Calculated properties

At the DD-r2SCANH level, a substitutional Rh impurity at the Cu site in stannite-type Cu₂ZnGeS₄ (1-in-8 replacement) (remark: doubtful: a hybrid seldom loses a moment, so this one has probably kept a false state from its start) shows a theoretical largest eigenvalue gap in the neighborhood of the Fermi level of 0.337 eV, a theoretical highest occupied to lowest unoccupied eigenvalue gap of 0.000 eV, a total magnetic moment per cell of 0.000 Bohr magnetons and a maximum local spin moment of 0.000 Bohr magnetons. When undoped Cu2ZnGeS4 (stannite, I-42m) is measured, the band gap is 2.25 eV (300 K, direct). According to HSE06, Y₆RhZn₅(010) surface [Cmmm, No. 65] (film thickness 14.8 Å) has a work function φ of 3.56 eV. According to HISS+SOC, a thin film exposing the (100) face of AuIn₃ (approx. thickness 10 Å, Cu instead of the outermost In) (remark: doubtful: the cells may differ in a second way, such as a distortion that only some of them made, so their differences needn't come from the stated change) has a work function φ of 4.35 eV. At the PBEsol level, the (110) surface of V4MoMn5 [P4/mmm] (6.0 Å film) (remark: doubtful) shows a total magnetic moment per atom of 0.24 μ_B/atom. At the PBEsol level, a thin film exposing the (110) face of MgY₂Ag (approx. thickness 10 Å, Cd instead of the outermost Ag) shows an average nearest-neighbor distance of 3.097 Å, a z_max − z_min of the atomic positions of 8.048 Å and a first-neighbor distance from a substitutional site to the film's host atoms of 3.135 Å. According to HISS+SOC, the (010) surface of BaPt2GeBi [P21/m] (9.3 Å film) has a theoretical electronic band gap of 0.00 eV. According to PET-OMat-S (machine-learned potential), CrCo₅Al₄ [P4/mmm, No. 123] has a ΔEf of -0.45 eV atom⁻¹. According to r2SCAN, InGa₃As₃P [Cm, No. 8] has a cell parameter a of 7.013 Å, a b lattice parameter of 4.050 Å, a c of 13.44 Å, a theoretical density of 5.121 g/cm^3, an average nearest-neighbor distance of 2.439 Å and a P–neighbour distance averaged over the 4 closest atoms of 2.473 Å. At the PBEsol level, K₂Mg₂Si₂O₇(10-10) surface [P-31m, No. 162] (film thickness 13.2 Å) shows an IP of 4.15 eV. At the optB86b-vdW level, a substitutional Se impurity at the S site in a sheet of ZrS₂ (x_Se = 5.56%) shows an IP of 6.52 eV. According to r2SCAN, Zn substituting for Ni in gamma′-Ni3Al [Pm-3m] (1 in 24) has a near-Fermi-level density of states (DOS, window half-width ≈ 0.4 eV) of 0.610 states/eV per atom, a degree of spin polarisation around EF of -45.56 %, a total magnetic moment per cell of 5.552 Bohr magnetons and a maximum local spin moment of 0.389 Bohr magnetons. At the r2SCAN level, a substitutional Se impurity at the Te site in Ca₂TeCl₂ [P-3m1, No. 164] (1-in-6 replacement) (remark: doubtful: the cells may differ in a second way, such as a distortion that only some of them made, so their differences needn't come from the stated change) shows a cell parameter a of 4.329 Å, a c of 8.952 Å and a volume change per atom of 2.925 %. According to rVV10, an atomically thin sheet of Mo₂SSe₂Te [Cm, No. 8] (4 ML) (remark: doubtful) has an IP of 4.73 eV. At the PBEsol level, Mo₃N₂(10-11) surface [R-3m, No. 166] (film thickness 7.3 Å) shows a work function φ of 4.65 eV. According to r2SCAN, Al₂GeTe(110) surface [I-42d, No. 122] (film thickness 6.3 Å) has an IP of 5.09 eV. According to HSE06, V₂Ni₃ [Cmcm, No. 63] (remark: doubtful: it includes the strain energy of another functional's geometry) has a ΔEf of -0.17 eV atom⁻¹. According to vdW-DF3-opt1, cubic BaSnO₃ [Pm-3m, No. 221] has a theoretical electronic band gap of 0.55 eV. In the lab, BaSnO3 (Pm-3m) shows a band gap of 3.1 eV (perovskite). At the r2SCAN level, Cs₂AgIrCl₆ [Fm-3m, No. 225] shows a ΔEf of -1.37 eV atom⁻¹. At the PBEsol level, Mo substituting for Ni in NiAl2O4 [Fd-3m] (1 in 4) shows a near-Fermi-level density of states (DOS, window half-width ≈ 0.4 eV) of 0.398 states/eV per atom, a degree of spin polarisation around EF of -91.90 % and a total magnetic moment per cell of 6 Bohr magnetons. According to r2SCAN, a neutral Y vacancy in Y₂ScN₃ [Cmc2₁, No. 36] (relative to the pure elements, supercell of 36 atoms) has a formation energy E_f of 9.64 eV. According to r2SCAN, Lu substituting for Sc (site 1 of 3) in Sc5SiS5 [C2/m] (1 in 20) has a near-Fermi-level density of states (DOS, window half-width ≈ 0.4 eV) of 0.219 states/eV per atom. At the r2SCAN level, Ca₂Rh₂Sb [C2/c, No. 15] shows a ΔEf of -0.77 eV atom⁻¹. At the AM05 level, orthorhombic Bi₂SiO₅ [Cmc2₁, No. 36] shows a hole effective mass (harmonic mean over directions) of 1.295 m0. According to r2SCAN, a neutral Pt vacancy in PtNiCu₂ [I-4m2, No. 119] (32 atoms/cell) has a near-Fermi-level density of states (DOS, window half-width ≈ 0.4 eV) of 0.717 states/eV per atom, a degree of spin polarisation around EF of -50.11 %, a total magnetic moment per cell of 6.754 Bohr magnetons and a maximum local spin moment of 0.727 Bohr magnetons.